crystal	space group	method	intraband plasma frequency [eV]	r.m.s. Fermi speed [×10⁵ m/s]	bulk resistivity × electron mean free path [×10⁻¹⁶ Ω m²]	minimum plasma frequency [eV]	highest plasma frequency ωp in any direction [eV]	figure of merit ρλ along the optimal transport axis [×10⁻¹⁶ Ω m²]
BaCaF	P4/nmm	r²SCAN+rVV10	1.19	2.61	96.3	0.04	1.46	64.2